First-principles data

With HSE, we obtain for a nearest-neighbor Nb_Hf–V_O pair in baddeleyite-type hafnium(IV) oxide (charge 0, spin 1/2, on the O site with 4 Hf at a mean 2.20 Å, about C1 symmetry, nucleus: O with 1 Nb at 2.04 Å and 2 Hf at 2.05 to 2.11 Å, 2.04 Å from the atom with the most spin) a smallest-magnitude principal value of the ¹⁷O hyperfine tensor of 6.15 MHz, an oxygen-17 hyperfine interaction tensor eigenvalue with the middle absolute value of 7.73 MHz, an oxygen-17 hyperfine interaction tensor eigenvalue farthest from zero of -8.87 MHz and a core spin-polarisation contribution to A_iso(¹⁷O) of 2.69 MHz.